Within ωB97X-D3(BJ), gaseous CF3C≡CH⁺ (doublet, cation of: 3,3,3-trifluoropropyne) is found to have a zero-point energy of 0.883 eV, a lowest harmonic wavenumber of 141 cm-1 and a highest harmonic wavenumber of 3320 cm-1.
Within harmonic transition-state theory on optB88-vdW//rev-vdW-DF2, the reaction ZrI4* + SiCl3* → ZrI3* + SiCl3I* on Si-terminated ZrSi2(021) (axes c < a < b) (remark: the same calculation in rev-vdW-DF2 missed its lab check on barriers; close to its periodic image, so may depend on the cell's size; a lower minimum than the products' lies just after the saddle) is found to have a log10 of the backward rate constant in s⁻¹ (300 °C, per site at unit coverages) of 13.1.
Within r2SCAN+rVV10, the reaction Si-Si + H2O → Si-OH + H-Si of one molecule with one Si-Si bond in amorphous SiO_x network with stoichiometry x = 1.75 (represented by Si40O70) (mean over 3 typical bonds) (remark: this method missed its lab check on reaction energies; the glass is a bond-switching model; many such bonds gave no path) is found to have a reaction energy (from the free gas and the empty glass, negative if favourable) of -0.36 eV.
The reaction Mo(MeCp)(CO)2(NO) → Mo(MeCp)(CO)2(NO)* (between the inhibitors; Mo(MeCp)(CO)2(NO) = dicarbonyl(methylcyclopentadienyl)(nitrosyl)molybdenum) at a full inhibitor layer of butanethiol (bound by BuSH → C4H9S* + ½ H2; 5.9 per nm²), less one molecule per cell, on clean (110) facet of Mo (1.54 nm² cell, gas at 10 Pa) was studied in transition-state theory on optB88-vdW//r2SCAN+rVV10 (remark: not checked against measurements; from a constrained structure, not a true saddle; the inhibitors move aside, over an unknown barrier; the top may be a constrained point on the way into the layer; with estimated vibrations), where its log10 of the rate constant of the reaction from the adsorbed state in s⁻¹ (250 °C) equals 0.8.
Within r2SCAN+rVV10, single Cu atom on S-deficient freestanding monolayer 1T-ZrS2, with a closest pair of S atoms removed from the top and bottom surfaces (remark: not checked against measurements; the empty opening is metastable) is found to have a barrier to pass through the sheet from where it lands of 1.09 eV.
Within optB86b-vdW, an antiparallel bilayer of SnS2 on ZrS2 in AbC AcB stacking (sites lettered from the bottom, anions in capitals, strained to a common lattice) (remark: not checked against measurements) is found to have a valence band maximum relative to the vacuum above of -6.553 eV and a conduction band minimum relative to the vacuum above of -5.416 eV.
Within CCSD(T)//ωB97X-D3(BJ), gaseous SO (name: sulfur monoxide) is found to have an adiabatic electron affinity of 1.08 eV.
A Si dangling bond (backed by three Si, a model of the Pb1 centre) with B in place of the Si near the interface of Si(001) surface covered with SiO2 (0.7 Å into the Si from interface 2) was studied in r2SCAN (remark: one site in one model; not checked against measurements), where its passivation reaction energy (negative if exothermic) exchanging atoms with α-rhombohedral B and Si (Fermi level at mid-gap of Si) equals 0.50 eV.
Within LAK on r2SCAN geometries, an H atom (neighbours Zn at 1.70 Å (which has 3 O), Zn at 1.71 Å (3 O); nearest O at 2.70 and 2.88 Å) at an O vacancy holding one H (charge +1; as H on metal; the missing O was bonded to 1 In, 1 Ga and 2 Zn; nearest metals Zn at 1.8 Å, Zn at 2.1 Å, In at 2.5 Å, Ga at 2.9 Å and Zn at 3.4 Å) in a-InGaZnO (In:Ga:Zn = 4:2:3) (remark: such values missed their lab check, which had only other elements; a learned potential made the glass) is found to have a quadrupole coupling C_Q of ²H of 0.081 MHz and a field-gradient asymmetry η of 0.06.
Within r2SCAN+rVV10, an unsupported orthorhombic GeO2(001) film (α-PbO2 type, Pbcn, 3 cation layers) (indexed on a 4.3 × 5.3 × 4.8 Å cell, bare) (remark: not checked against measurements; it may have no barrier to the lower form; only metastable) is found to have a mean bond length in cation layer 1 (counted from the surface, mean of both faces) of 1.792 Å and a mean bond length in cation layer 2 (counted from the surface, mean of both faces) of 1.875 Å.
the Σ13 (510)[001] symmetric tilt grain boundary in fluorite CoSi2 was studied in PBEsol + Landauer transport (remark: the same calculation in r2SCAN missed its lab check on pure metals' clean boundaries; its magnetic state is unsure), where its specific resistance of one spin channel alone (spin up) equals 2.94 fΩ m² and its specific resistance of one spin channel alone (spin down) equals 2.94 fΩ m².
The etch step *WI3 + *I → WI4(g) (the W is an adatom, and takes I from the terrace) on W(110) + 3.5 I nm⁻² (terrace) (1.13 nm² cell) was studied in r2SCAN+rVV10 (remark: not checked against measurements; other bonds change too), where its reaction energy (to the adsorbed products, before desorption) equals 0.33 eV.
copper (Fm-3m) (under a constant hydrostatic pressure of 4 GPa, in shear on (111) along [11-2], other stresses relaxed, stress and strain counted from the hydrostatic state) was studied in PBEsol (remark: not checked against measurements), where its ideal shear strength (first peak of the true stress) equals 2.65 GPa and its engineering shear strain at the peak stress equals 14 %.
Within r2SCAN, the D513 Ni2Al3(11-20) / 7 atomic planes of Ta-terminated rock-salt TaN(111) / D513 Ni2Al3(11-20) junction (listed from the bottom up, matched at 4:16:4 surface cells, strained by up to 2.1%, close-packed rows parallel) (remark: an idealized interface) is found to have a net Bader charge per area of the lower Ni2Al3 of -1.1 e/nm², a net Bader charge per area of the TaN of 2.2 e/nm² and a net Bader charge per area of the upper Ni2Al3 of -1.1 e/nm².
Within PBEsol on r2SCAN geometries, the intrinsic (111) stacking fault in a random A1-type Cu0.917Si0.083 solid solution (without segregation) (remark: the same calculation in r2SCAN missed its lab check) is found to have a fault energy of -14.4 mJ/m².
Within ωB97X-D3(BJ), the metathesis reaction ZrF4 + Zn(C2H5)2 → Zr(C2H5)F3 + Zn(C2H5)F in the gas phase is found to have a Zr-F distance (reacting bond in the first reactant) of 1.90 Å, a Zr-F Mayer bond order (reacting bond in the first reactant) of 0.92, a Hirshfeld charge on the Zr in the first reactant of 1.06 e, a Zn-C distance (reacting bond in the second reactant) of 1.96 Å, a Zn-C Mayer bond order (reacting bond in the second reactant) of 0.97 and a Hirshfeld charge on the Zn in the second reactant of 0.48 e.
The reaction [C4H9S]* + HfCp2Cl2 → Cl* + [C4H9S]Hf(C5H5)2Cl (HfCp2Cl2 = dichlorobis(cyclopentadienyl)hafnium) at a full inhibitor layer of butanethiol (bound by BuSH + OH* → C4H9S* + H2O; 3.3 per nm²) on a-HfO2 with an OH site density of 6.7 sites/nm² (1.19 nm² cell) was studied in r2SCAN+rVV10 (remark: not checked against measurements; one patch of a glass that a learned potential made; the separated products may be too high), where its reaction energy (from the separated reactants to the separated products) equals 0.58 eV.
titanium disilicide (Fddd) (C54 structure, axes b < a < c, in shear on (001) along [110], other stresses relaxed) was studied in PBEsol, where its true shear stress (at 1.4% shear strain) equals 1.16 GPa, its true shear stress (at 3.5% shear strain) equals 2.90 GPa, its true shear stress (at 7% shear strain) equals 5.89 GPa, its true shear stress (at 10.5% shear strain) equals 8.89 GPa, its true shear stress (at 14% shear strain) equals 11.7 GPa and its true shear stress (at 17.5% shear strain) equals 14.1 GPa.
a rutile TiO2/ZrO2 (100) superlattice (5 and 1 cation planes in turn, stress-free, space group P2) was studied in r2SCAN+rVV10 (remark: not checked against measurements; the rutile cell can't hold a distortion that may lower it), where its share of O in the valence band edge equals 0.98 and its share of Ti in the conduction band edge equals 0.94.
Within scalar-relativistic CCSD(T), an isolated pair of neutral Ne and Cd atoms (lowest electronic state found, head-on collision, by centre-of-mass energy) (remark: not checked against measurements) is found to have a distance of closest approach (at 1000 eV) of 0.4926 Å and a distance of closest approach (at 3000 eV) of 0.3233 Å.
the reaction CH3O* → HCHO* + H* on Ni(111) was studied in RPBE//rev-vdW-DF2, where its activation barrier from the adsorbed reactant equals 1.00 eV.
Within optB88-vdW//rev-vdW-DF2, the Al(C2H5)2F adsorbate on the Al/Rh-terminated RhAl(110) facet (remark: the same calculation in rev-vdW-DF2 missed its lab check on binding energies) is found to have a harmonic free energy of adsorption at 10 Pa (200 °C) of -0.41 eV, a harmonic free energy of adsorption at 10 Pa (300 °C) of -0.10 eV and a harmonic free energy of adsorption at 10 Pa (400 °C) of 0.19 eV.
Within HSE06 on r2SCAN+rVV10 geometries, wurtzite GaN with Ge on 12.5% of the cation sites and compensating vacancies on 4.17% of the cation sites (stress-free, one quasi-random Ga40Ge6N48 cell, uniform polarization reversal through the layered hexagonal structure) is found to have a computed band gap (at the transition state) of 2.51 eV.
Within HSE06, the fluorine interstitial (F_i) in bixbyite indium(III) oxide (charge 0, spin 1/2, about C1 symmetry, nucleus: In with 6 O at 2.12 to 2.27 Å, 2.27 Å from the atom with the most spin) (remark: the isotropic part lacks core polarization) is found to have an isotropic ¹¹⁵In hyperfine coupling a of -59.5 MHz and an axial ¹¹⁵In hyperfine coupling b (A∥ = a + 2b) of -2.03 MHz.
Within PBEsol, the band of the Si-H stretch of SiH bonded to two Ge and Si (one mode per cell) at the reacting site before the step Si-H* + MoO2Cl2 → Si-MoO2Cl* + HCl on Si0.5Ge0.5(100)-(2×1), with one H on each dimer atom (1.2 nm² cell) (remark: one random arrangement of the alloy) is found to have a mean length of the stretching bonds of 1.507 Å.
Within ωB97M-V//ωB97X-D3(BJ), the gas-phase dissociation IrCp(CO)(N2)⁺ → Ir(CO)(N2) + Cp⁺ (remark: not checked against measurements) is found to have a dissociation energy at 0 K of 4.76 eV.
scission of surface-bound Ru(C2H4)Cl(CO)3 into surface-bound RuCl(CO)3 and C2H4 on Ru(0001) was studied in harmonic transition-state theory on RPBE//rev-vdW-DF2 (remark: only an estimate, as no saddle converged), where its log10 of the backward rate constant in s⁻¹ (300 °C, per site at unit coverages) equals 5.0.
A top Ti atom (originally bonded to 5 O) carrying 4 acac (the surface has 4 H on its O atoms) on clean (101) surface of anatase TiO2 (1.55 nm² cell) was studied in r2SCAN+rVV10 (remark: crowded by its periodic images), where its Bader charge of the Ti atom equals 2.37 e, its total Bader charge of the ligands equals -2.48 e, its outward displacement of the Ti atom equals 2.82 Å, its length of the Ti atom's shortest bond to the surface equals 1.77 Å and its number of the Ti atom's remaining bonds to the surface equals 1.
CoCp2 adsorbed on bare rutile SnO2(110) (coverage 0.78 per nm², intact) was studied in RPBE-D3//r2SCAN+rVV10 (remark: not checked against measurements; a self-trapped state could be lower; the gap nearly closes, so it's sensitive to the cell and method; depends on the slab's thickness), where its adsorption energy (negative if bound) equals -2.40 eV.
Within r2SCAN on r2SCAN+rVV10 geometries, hexagonal WS2 (2H, P63/mmc) with 6.25% Cl occupancy of the S site (2.3×10²¹ Cl atoms/cm³) (bulk layered crystal, periodic array of neutral dopants, at the undoped r2SCAN+rVV10 lattice) (remark: not checked against measurements) is found to have a change from spin-orbit coupling in the Fermi level's depth in the band (undoped host with as many electrons in rigid bands) of -0.013 eV.
Within ωB97M-V/SMD//B3LYP-D4, H3PO4-induced gallium–nitrogen bond cleavage in [Ga(OH)3–NH2]⁻(aq) (a molecular model of GaN under basic conditions) (3 further explicit waters, etchant at 1 mol/L, a path on which the metal first binds the new group) (remark: this method missed its lab check; the metal has fewer neighbors than in many solids, so may react far more easily than its film; the metal may hold too few waters; ωB97M-V's barriers on metals are below measured ones) is found to have a gas-phase electronic part of the Gibbs energy barrier at 25 °C of -6.3 kJ/mol, a continuum solvation part of the Gibbs energy barrier at 25 °C of 44.8 kJ/mol, a zero-point part of the Gibbs energy barrier at 25 °C of -6.0 kJ/mol, a thermal enthalpy part of the Gibbs energy barrier at 25 °C of -0.9 kJ/mol and an entropic (-TΔS) part of the Gibbs energy barrier at 25 °C of 1.9 kJ/mol.
the WHCl4 + Cl⁻ channel of DEA to gaseous WHCl5 was studied in r2SCAN-D4//ωB97X-D3(BJ) (remark: not checked against measurements), where its thermochemical threshold energy at 0 K equals -1.14 eV.